{"compound": "Mn3ZnS2Te2", "space_group": "Pm, monoclinic", "method": "HLE16", "highest spin magnetic moment among all atomic sites [μ_B]": 4.574}